Calculated properties

We ran TASK on r2SCAN+rVV10 geometries on 2H-MoTe2 (P63/mmc) with Re on 12.5% of the Mo sites (1.6×10²¹ cm⁻³) (bulk layered crystal, periodic array of neutral dopants, at the undoped r2SCAN+rVV10 lattice, site symmetry mm2, no spin-orbit coupling) (remark: not checked against measurements; another form is close in energy, and other methods may prefer it) and found that its shift of the valence band edge on doping (aligned at the host's cores) is -0.073 eV, its spectral weight kept by the valence band edge is 95 %, its share of the valence band edge on Re is 6.8 % and its spin splitting of the valence band edge (minority minus majority) is 0.089 eV.

We ran TASK on r2SCAN+rVV10 geometries on I-doped 2H-MoS$_{2}$ (P63/mmc) with 1% of S sites substituted (3.7×10²⁰ cm⁻³) (non-SOC calculation, bulk layered phase, ordered array of charge-neutral dopants, undoped lattice constants from r2SCAN+rVV10) (remark: not checked against measurements; its carriers are neither clearly free nor bound) and found that its shift of the valence band edge on doping (aligned at the host's cores) is -0.006 eV, its spectral weight kept by the valence band edge is 99 %, its share of the valence band edge on I is 0.1 % and its spin splitting of the valence band edge (minority minus majority) is 0.016 eV.